Simulation summary

Compound  Case  Theory  Remark  Bader charge of Ru (ground state) [e]  Bader charge of Ru (with the core hole, counting its charge) [e]
clean RuAl(110) slab  surface Ru atom (bonded to 6 Al and 4 Ru, and to B and Cl of the adsorbate; 0.1 Å above the adsorbate-free surface's top heavy atom; one of 2 alike) beside reacted BCl3 (split into BCl2 (on Ru) and Cl (on Al and Ru)), coverage 1.00 per nm²  r2SCAN on r2SCAN+rVV10 geometries  other products may be lower  -1.49  -1.39